As measured, CuInS2 (chalcopyrite, I-42d) has a bulk modulus of 71.1 GPa. LDA gives CuAu-ordered copper indium sulfide (space group P-4m2) a bulk modulus K of 83 GPa.
PBEsol gives intermetallic MgTiAu4 (space group Cmmm) a bulk modulus K of 149 GPa.
PBEsol predicts that ordered CsRb0.5KLi0.5Bi (space group R3m) has a bulk modulus K of 11 GPa.
PET-MAD-S 1.6 (machine-learned potential) predicts that Ba2Sn3PbTe6 (space group Cm) has a bulk modulus K of 36 GPa.
MACE-MPA-0 (machine-learned potential) predicts that the tin lead oxide SnPb3O8 (space group Pm) has a bulk modulus K of 102 GPa.
r²SCAN gives intermetallic La2Pt8NiPd (space group P-6m2) a bulk modulus K of 187 GPa.
SevenNet-0+D3(BJ) (machine-learned potential) predicts that La4HF3Cl8 (space group Imm2) has a bulk modulus K of 28 GPa.
PBEsol predicts that AuAsO3 (space group C2/m) has a bulk modulus K of 110 GPa.
PBEsol gives the lanthanum silver silicide La2AgSi (space group P21/m) a bulk modulus K of 54 GPa.
HSE06 predicts that intermetallic HfRuNiZn (space group Pmmm) has a bulk modulus K of 180 GPa.
PET-OMat-S (machine-learned potential) predicts that the calcium palladium indium germanide Ca3PdIn3Ge2 (space group P-62m) has a bulk modulus K of 53 GPa.
PBEsol predicts that Ca2Mg3Ag (space group P63/mmc) has a bulk modulus K of 36 GPa.
LDA gives Sb4Te3SeBr4 (space group P3m1) a bulk modulus K of 30 GPa.
SevenNet-0 (machine-learned potential) gives Be2Si2AsP3 (space group Pm) a bulk modulus K of 74 GPa.
r²SCAN gives PbSnSi8Ge8C2 (space group P1) a bulk modulus K of 85 GPa.
MACE-MPA-0 (machine-learned potential) predicts that intermetallic Ti12Zn3Sn (space group Im-3m) has a bulk modulus K of 99 GPa.
PBEsol gives Y2Pt6Si (space group C2/m) a bulk modulus K of 186 GPa.
PBEsol gives ordered ZrTe0.75Se0.25 (space group Pm) a bulk modulus K of 102 GPa.
MACE-MPA-0+D3(BJ) (machine-learned potential) predicts that the strontium copper bismuth sulfide SrCuBiS3 (space group P21/m) has a bulk modulus K of 54 GPa.
PBEsol predicts that the silver bismuth indium sulfide Ag2BiInS4 (space group Pmn21) (remark: doubtful: it relaxed to a cell whose proportions differ from the given one's by over 8%) has a bulk modulus K of 53 GPa.
SevenNet-l3i5 (machine-learned potential) predicts that intermetallic CrCuAl (space group P4/nmm) has a bulk modulus K of 150 GPa.
PET-OMAD-S (machine-learned potential) gives LaIrIn4 (space group Pmma) a bulk modulus K of 82 GPa.
SevenNet-l3i5 (machine-learned potential) gives the hafnium manganese boride Hf2MnB2 (space group P4/mbm) a bulk modulus K of 207 GPa.
PET-OMat-S (machine-learned potential) gives intermetallic BaCaLa (space group P4/nmm) a bulk modulus K of 15 GPa.